Computed values

## amorphous SiO2 with 4.1 OH per nm², reaction O-H* + AlMe3 → O-AlMe2* + CH4 (AlMe3 = trimethylaluminium) at a full inhibitor layer of (dimethylamino)trimethylsilane (bound by SiMe3(NMe2) + H* → SiC3H9* + C2H7N; 2.8 per nm²), 1.45 nm² cell, gas at 10 Pa
transition-state theory on rev-vdW-DF2//r²SCAN+rVV10 results
remark: not checked against measurements; one patch of a glass that a learned potential made; the slab has a lower form; with estimated vibrations
Arrhenius activation energy of the reaction from the adsorbed state at 250 °C: 1.12 eV
common logarithm of the forward reaction rate coefficient (per second, from the adsorbed state) at 250 °C: -2.5
log10 k<sub>r</sub> (reverse reaction, k<sub>r</sub> in s⁻¹) at 250 °C: -10.7
base-10 logarithm of the reactive sticking coefficient, 250 °C: -15.0